{"formula": "4H-SiC", "case": "Va_C–Va_C complex, 4H polytype, charge +1, spin 1/2, on the hexagonal site of C and the quasi-cubic site of C, about Cs symmetry, nucleus: C with 4 Si at 1.87 to 2.03 Å, 3.43 Å from the atom with the most spin, mean of 2 alike", "xc": "r²SCAN on HSE06 geometries", "remark": "in a test radical the isotropic part was over 25% off the all-electron value", "¹³C Fermi contact term a [MHz]": 37.2, "¹³C anisotropic hyperfine parameter b (A∥ = a + 2b) [MHz]": 4.59}
{"formula": "cubic diamond (C)", "case": "Cᵢ–Cᵢ complex, charge -1, spin 1/2, about C1 symmetry, nucleus: C with 3 C at 1.28 to 1.41 Å, part of the defect, 2.36 Å from the atom with the most spin", "xc": "DD-PBE0 on HSE06 geometries", "¹³C Fermi contact term a [MHz]": 2.90, "¹³C anisotropic hyperfine parameter b (A∥ = a + 2b) [MHz]": 0.62, "Voronoi atomic spin population ρ [electrons]": 0.002}